When Ge2LaPt2 (space group I4/mmm) is calculated with LDA, the N(E) within ~0.2 eV of EF is 0.621 states/eV per atom.
When zincblende CdS (+0.75% [111] uniaxial strain) is calculated with vdW-DF2, the strain energy per atom is 0.212 meV per atom and the uniaxial tensile stress (negative in compression) is 0.431 GPa.
We ran AM05 on Ti4Nb3MoN4 (space group I4mm) (remark: doubtful: it includes the strain energy of another functional's geometry) and found that its E_form is -1.08 eV per atom.
We ran PET-OMAD-S (machine-learned potential) on NNbTa (space group P4/nmm) and found that its GH is 95.10 GPa, its modulus of elasticity (Hill average) is 250.9 GPa, its C11 is 365.9 GPa, its C12 is 230.9 GPa, its C13 is 141.5 GPa and its C33 is 340.2 GPa.